DFT results

Formula	Space group	Case	Theory	Specific surface energy [J m-2]
HoMn6Ge6	P6/mmm	(0001) surface	r2SCAN meta-GGA	1.61